- VS (#10): r2SCAN (remark: the magnetic order is undecided) highest magnetic moment on any atom 2.28 μB, saturation magnetization 0.00 T, magnitude of the spin polarization at the Fermi level 0.00 %
- HfSi8N12 (#11): r2SCAN mean atomic volume 11.0 A^3/atom